At the r2SCAN on HSE06 geometries level, potassium on the aluminum site in w-aluminum nitride (charge -1, spin 1/2, about Cs symmetry, nucleus: K with 5 N at 2.29 to 3.10 Å, part of the defect, 2.29 Å from the atom with the most spin) (remark: the isotropic part lacks core polarization) shows an A_iso(³⁹K) of 9.80 MHz and an anisotropic ³⁹K hyperfine constant b (A∥ = a + 2b) of 7.60 MHz.
According to DD-PBE0 on HSE06 geometries, interstitial potassium in quartz (silica) (P3_221, no. 154) (charge 0, spin 1/2, about C1 symmetry, nucleus: K with 7 O at 2.40 to 2.76 Å, part of the defect, 2.93 Å from the atom with the most spin) (remark: this charge is never the stable one; the isotropic part lacks core polarization) has an A_iso(³⁹K) of 2.03 MHz and an anisotropic ³⁹K hyperfine constant b (A∥ = a + 2b) of 0.10 MHz.